Al4N3As (Pmm2) (lattice parameters set to Ga4N3As values) was studied in r2SCAN, where its density of states within about 0.2 eV of the Fermi level equals 0.086 states/eV per atom.
Au2InSnSb2 (R3m) was studied in rev-vdW-DF2, where its density of states within about 0.2 eV of the Fermi level equals 0.438 states/eV per atom.
Ta2AuAl (I4/mmm) was studied in SOGGA, where its density of states within about 0.2 eV of the Fermi level equals 0.608 states/eV per atom, its mean Fermi velocity equals 4.405 10⁵ m/s, its Drude plasma energy (mean over directions) equals 5.374 eV, its Drude plasma energy (in the basal plane) equals 5.974 eV, its resistivity times mean free path, ρλ (mean over directions) equals 11.64 10⁻¹⁶ Ω m² and its resistivity times mean free path, ρλ (in the basal plane) equals 9.806 10⁻¹⁶ Ω m².
Within HSE06, In2Al (C2/m) (lattice parameters set to In2Sn values) (remark: doubtful: it relaxed to a cell whose proportions differ from the given one's by over 8%) is found to have a density of states within about 0.2 eV of the Fermi level of 0.514 states/eV per atom.
Within LDA, SrRhGa (P4/nmm) (+0.75% biaxial strain in the (001) plane) is found to have a density of states within about 0.2 eV of the Fermi level of 0.286 states/eV per atom, an energy relative to the unstrained cell of 1.113 meV/atom and a mean in-plane stress, positive in tension of 1.013 GPa.
Within PBEsol, La2Cu2GeSn (P-6m2) is found to have a density of states within about 0.2 eV of the Fermi level of 0.406 states/eV per atom, a shear modulus (Hill average) of 44.50 GPa, a Young's modulus (Hill average) of 112.4 GPa, a Drude plasma energy (in the basal plane) of 2.685 eV, a resistivity times mean free path, ρλ (in the basal plane) of 34.35 10⁻¹⁶ Ω m² and a Poisson's ratio (Hill average) of 0.262.
Within LDA, MoPt2-type CrNi2 (Immm) is found to have a density of states within about 0.2 eV of the Fermi level of 0.907 states/eV per atom and a mean Fermi velocity of 2.912 10⁵ m/s.
HfCr5Ga2 (P-4m2) was studied in r2SCAN, where its density of states within about 0.2 eV of the Fermi level equals 0.761 states/eV per atom.
D022 VAl3 (I4/mmm) (+4.5% shear strain between [100] and [001]) was studied in r2SCAN, where its density of states within about 0.2 eV of the Fermi level equals 0.216 states/eV per atom, its mean Fermi velocity equals 2.029 10⁵ m/s, its energy relative to the unstrained cell equals 10.58 meV/atom and its shear stress equals 5.223 GPa.
Within PBEsol+D3(BJ), Ca3Zn (Pm-3m) is found to have a density of states within about 0.2 eV of the Fermi level of 1.307 states/eV per atom.
Sc2C (I41/amd) was studied in WC, where its density of states within about 0.2 eV of the Fermi level equals 0.786 states/eV per atom.
Within vdW-DF-cx, VMo (Cmmm) is found to have a density of states within about 0.2 eV of the Fermi level of 0.868 states/eV per atom and a mean Fermi velocity of 5.248 10⁵ m/s.
La2CoCuC (P4/mmm) was studied in N12, where its density of states within about 0.2 eV of the Fermi level equals 0.544 states/eV per atom.
Within AM05, NbMnPt2 (I4/mmm) (remark: not the ground state) is found to have a density of states within about 0.2 eV of the Fermi level of 0.660 states/eV per atom, a mean Fermi velocity of 4.268 10⁵ m/s, a spin polarisation near the Fermi level of -33.68 % and a largest spin moment on one atom of 3.032 μB.
Within HSE06, HgScAu2Si2 (P-6m2) ((0001)-plane biaxial strain: +4.5%) is found to have a density of states within about 0.2 eV of the Fermi level of 0.259 states/eV per atom, an energy relative to the unstrained cell of 37.33 meV/atom and a mean in-plane stress, positive in tension of 6.564 GPa.
NbRh3 (Pm-3m) ((111)-plane biaxial strain: -1%) was studied in r2SCAN, where its density of states within about 0.2 eV of the Fermi level equals 0.515 states/eV per atom, its mean Fermi velocity equals 5.594 10⁵ m/s and its mean in-plane stress, positive in tension equals -6.337 GPa.
Within HSE06, ZrAsSe (Immm) is found to have a density of states within about 0.2 eV of the Fermi level of 0.122 states/eV per atom.
TiTa2Nb2 (C2/m) was studied in r2SCAN+SOC, where its density of states within about 0.2 eV of the Fermi level equals 1.442 states/eV per atom.
Within PBEsol+SOC, Sr2MnO3 (Immm) is found to have a density of states within about 0.2 eV of the Fermi level of 0.178 states/eV per atom, a largest spin moment on one atom of 3.206 μB and a largest orbital moment on one atom, in size of 0.019 μB.
LaSc3 (P-6m2) was studied in PBEsol, where its density of states within about 0.2 eV of the Fermi level equals 1.738 states/eV per atom, its mean Fermi velocity equals 1.942 10⁵ m/s, its shear modulus (Hill average) equals 22.53 GPa, its Young's modulus (Hill average) equals 58.27 GPa, its elastic constant C11 equals 77.99 GPa and its elastic constant C12 equals 35.21 GPa.
Within r2SCAN, MgIrZn (I4mm) is found to have a density of states within about 0.2 eV of the Fermi level of 0.239 states/eV per atom, a mean Fermi velocity of 8.027 10⁵ m/s, a Drude plasma energy (mean over directions) of 5.304 eV, a Drude plasma energy (in the basal plane) of 4.812 eV, a Drude plasma energy (along c) of 6.172 eV and a resistivity times mean free path, ρλ (mean over directions) of 14.37 10⁻¹⁶ Ω m².
ZrTe2 (P2_1/m) was studied in PBEsol, where its density of states within about 0.2 eV of the Fermi level equals 0.163 states/eV per atom, its shear modulus (Hill average) equals 23.22 GPa, its Young's modulus (Hill average) equals 60.94 GPa, its Poisson's ratio (Hill average) equals 0.312, its longitudinal speed of sound in a polycrystal equals 3.517 km/s and its transverse speed of sound in a polycrystal equals 1.839 km/s.
InGa2 (Fd-3m) (on the lattice of MgGa2) was studied in LDA (VWN), where its density of states within about 0.2 eV of the Fermi level equals 0.391 states/eV per atom.
TiAs (P-6m2) (under biaxial strain of -3% in the (0001) plane, other dimensions fixed) was studied in LDA, where its density of states within about 0.2 eV of the Fermi level equals 1.141 states/eV per atom, its mean Fermi velocity equals 2.348 10⁵ m/s, its spin polarisation near the Fermi level equals -13.19 %, its largest spin moment on one atom equals 0.492 μB, its energy relative to the unstrained cell equals 24.81 meV/atom and its mean in-plane stress, positive in tension equals -8.222 GPa.